Simulation summary

A 2D sheet of InSbTe₂ [P2₁/m, No. 11] (1 layer) was studied in rVV10, where its energy of cleavage equals 0.52 J/m^2.
Within PET-OMat-S+D3(BJ) (machine-learned potential), a sheet of H4NI [P4/nmm] (1 layer) is found to have an energy of cleavage of 0.28 J/m^2.